Computed values

compound; case; method; remark; quadrupole interaction constant C_Q of the ⁷¹Ga nucleus [MHz]
non-crystalline InGaZnO4 formed by cooling at 270 kelvin per picosecond; Ga atom (bonded to 4 O at 1.80 to 1.89 Å) (the higher in coupling of 2 such), pristine structure from quench run 8; r2SCAN with semicore states; "such values missed their lab check; a learned potential made the glass"; -13.6